First-principles data

According to evGW0@r2SCAN, CdHg2ZnTe4 [Pmm2] has a calculated minimum direct energy gap of 0.713 eV.